First-principles data

Formula  Space group  Functional  D(E) averaged from about 0.4 eV below to about 0.4 eV above E_F [states/eV per atom]
Ga3Al3N5P  P3m1  DFT (PBEsol)  0.067